Computed values

Calculations on SrAu2Sb2 [#11] with phonons alone in PBEsol, at 300 K yield an electronic mean free path ℓ at T = 300 K of 6.3 nm. Calculations on YMgIn [#189] with phonons alone in PBEsol, at 300 K yield an electronic mean free path ℓ at T = 300 K of 21.46 nm.